When monoclinic KTl₃Cu₄O₄ (space group Cm, #8) is calculated with r2SCAN+U, the computed band gap is 1.25 eV.

We ran DFT-r2SCAN on beta-CdTeO3 (space group Pnma) and found that its computed band gap is 3.07 eV. When CdTeO3 (phase not stated) is measured, the band gap is 3.9 eV (direct).